DFT results

We ran GGA-PBE on Hf3Co4Ni2Si6 (C2/m, monoclinic) (remark: doubtful: it includes the strain energy of another functional's geometry) and found that its relative energy E_rel (reference: F222 ordering) is -3.040 meV atom⁻¹.